We ran r2SCAN+rVV10 on the reaction Ru(EtCp)2 → C14H17Ru* + H* (by C-H scission; Ru(EtCp)2 = bis(ethylcyclopentadienyl)ruthenium) at a full inhibitor layer of pyridine (bound by pyridine → C5H4N* + ½ H2; 4.6 per nm²) on bare Mo(110) (1.54 nm² cell) (remark: the inhibitors move aside, over an unknown barrier) and found that its Bader atomic charge of the Mo atom taking part in the reaction, at the transition state is 0.27 e, its Bader atomic charge of the C atom taking part in the reaction, at the transition state is -0.25 e and its Bader atomic charge of the H atom taking part in the reaction, at the transition state is -0.17 e.